DFT results

When substitutional Mo on Si sites at the (103)[010] symmetric tilt grain boundary of C11b-MoSi<sub>2</sub> (one antisite per 0.99 nm² of boundary area) is calculated with RPBE (remark: not checked against measurements), the segregation energy at the most stable site, relative to a substitutional site in bulk MoSi<sub>2</sub> (negative = favorable segregation) is -1.58 eV.